| compound | space group | method | shear modulus [GPa] | tensile modulus [GPa] |
|---|---|---|---|---|
| cubic HfTi₃C₄ | Pm3̄m | DFT-r2SCAN | 190 | 456 |
| tetragonal CoZn₄ | I4/m | r2SCAN+rVV10 | 55 | 145 |
| monoclinic Ba₂YAg₅S₆ | C2/m | DFT-r2SCAN | 23 | 62 |
| hexagonal PaZr₂ | P6̄m2 | r2SCAN+rVV10 | 48 | 122 |
| Cu5Si | R32 | DFT-r2SCAN | 50 | 137 |
| IrSbSe4 | C2/m | r2SCAN+rVV10 | 11 | 30 |
| eta-Zr₄Cu₂O | - | DFT-r2SCAN | 64 | 168 |
| ZnMnS2 | P3m1 | r2SCAN+rVV10 | 24 | 65 |
| hexagonal LaRh₂Al₃ | P6/mmm | DFT-r2SCAN | 55 | 144 |
| hexagonal SrPd₃In₂ | P6/mmm | DFT-r2SCAN | 45 | 117 |
| orthorhombic Mn₈Ge | Fmmm | DFT-r2SCAN | 36 | 94 |
| Sr16Ni15OsO48 | Cm | r2SCAN+U | 48 | 122 |
| rhombohedral Bi₂SnS₄ | R3̄m | r2SCAN+rVV10 | 23 | 58 |
| monoclinic InAsS | P2₁/m | r2SCAN+rVV10 | 23 | 57 |
| monoclinic HgCd₂O₃ | C2/m | DFT-r2SCAN | 20 | 56 |
| orthorhombic CoAsS | Pca2₁ | r2SCAN+rVV10 | 123 | 290 |
| Ca2Nd2FeNb3O14 | P2/c | r2SCAN+U | 94 | 238 |
| triclinic PtAl₇W₁₂O₄₈ | P1 | DFT-r2SCAN | 37 | 82 |
| tetragonal Sr₂HfO₄ | P4₂/ncm | DFT-r2SCAN | 64 | 165 |
| hexagonal Zr₅Ge₃ | P6₃/mcm | DFT-PBEsol | 81 | 202 |
| rhombohedral DyZnPO | R3̄m | DFT-r2SCAN | 63 | 160 |
| tetragonal Ti₄PdZn | P4/mmm | r2SCAN+rVV10 | 61 | 159 |
| orthorhombic LiSi₂N₃ | Cmc2₁ | DFT-r2SCAN | 132 | 314 |
| orthorhombic MoRhP | Pnma | r2SCAN+rVV10 | 115 | 300 |